Compound; Symmetry; Theory; Formation energy referenced to the Fmmm phases of Fe4Ni and W4Ni [meV per atom]
FeW7Ni2; Amm2; PET-OMat-S (machine-learned potential); 65.19